First-principles data

Al2Cu4TiZn (I4_1/amd, no. 141) / r2SCAN / formation energy: -0.21 eV/atom
As2Cl4F6 (P4/n, no. 85) / r²SCAN+rVV10 / formation energy: -1.69 eV/atom